With LDA, we obtain for CsAlS2 (C2/c, monoclinic) (-0.75% uniaxial strain along [010]) a conduction-band effective mass of 0.31 m₀.
Calculations on TiTaMoIr (F-43m, cubic) with HSE06 yield a B_0 of 260 GPa.